| Compound | Method | Equilibrium interfacial distance d_0 [Å] |
|---|---|---|
| LaAlO3(11−20) with a Pb(111) overlayer | r2SCAN+rVV10 | 2.51 |